Calculations on V2C (P-3m1) with hybrid DFT (HSE06) (remark: doubtful) yield a mean Fermi speed of 2.804 10⁵ m/s.